| compound | case | functional | interatomic distance R(H-Si) of the cleaving bond [angstrom] | MBO of the breaking H–Si bond | length of the developing molybdenum–hydrogen bond [angstrom] | Mo–H Mayer bond order (forming bond) | length of the developing molybdenum–silicon bond [angstrom] | Mo–Si Mayer bond order (forming bond) |
|---|---|---|---|---|---|---|---|---|
| gas-phase TS of Mo(CO)5 + SiH(OSiH3)3 → MoH(Si(OSiH3)3)(CO)5 | singlet path; second reactant: a molecular model of a hydride; surface modeled: silica | ωB97X-D3(BJ) | 1.59 | 0.54 | 1.79 | 0.38 | 2.74 | 0.41 |